Computed values

When C10H4F3NO2S (space group P21/c) (at 8 GPa) is calculated with HSE06+D3(BJ), the calculated band-gap energy is 3.62 eV.

When La4FeCuCo2Ge8 (space group Cm) is calculated with hybrid DFT (HSE06), the calculated band-gap energy is 0.00 eV.

We ran WC on FePd4Au (space group Pmmm) (spins up-down-up-down) and found that its calculated band-gap energy is 0.00 eV.

We ran hybrid DFT (HSE06) on KRb2Ag3O6 (space group P2/m) and found that its calculated band-gap energy is 2.37 eV.

When InAl4N2P3 (space group R3m) (ε_biax = -1% in the (0001) plane) is calculated with B1WC, the calculated band-gap energy is 0.61 eV.

We ran DFT (PBEsol) on AlB4N5 (space group I-4) (+3% axial strain in the [001] direction) and found that its calculated band-gap energy is 3.58 eV.

We ran hybrid DFT (HSE06) on ordered In0.6Ga0.4As0.6Sb0.4 (space group I-4m2) and found that its calculated band-gap energy is 0.27 eV.

We ran r2SCAN0 on GaIn5As3Sb3 (space group Pmm2) (+1.2% uniaxial strain along [100]) (remark: doubtful: the run may have ended in a false, metastable or unconverged electronic or spin state) and found that its calculated band-gap energy is 0.18 eV.

When ZrSeTe (space group Cm) is calculated with vdW-DF-C09, the calculated band-gap energy is 0.00 eV.

When tetragonal silver indium selenide ((110) biaxial strain, ε∥ = +1%, ε⊥ = 0) is calculated with PBE0, the calculated band-gap energy is 1.55 eV. In experiments on unstrained AgInSe2 (chalcopyrite, I-42d), the band gap is 1.24 eV.

We ran HSE12 on Cs2Cd2AsBi (space group P4mm) (remark: doubtful) and found that its calculated band-gap energy is 0.52 eV.

When Zr7PtSi8 (space group Cm) is calculated with hybrid DFT (HSE06), the calculated band-gap energy is 0.00 eV.

When Ba3OS2 (space group P-3m1) (ordered P-3m1 structure with 17% unlike-atom pairs) is calculated with hybrid DFT (HSE06), the calculated band-gap energy is 3.03 eV.

We ran rVV10+SOC on C14H10Br4FeS9 (space group P-1) and found that its calculated band-gap energy is 0.00 eV.

We ran HSE06+D3 on CClN (space group I4mm) (pressure: 3 GPa) and found that its calculated band-gap energy is 6.24 eV.

When Ti3Ir2NiGa2Si (space group Amm2) is calculated with DFT (PBEsol), the calculated band-gap energy is 0.00 eV.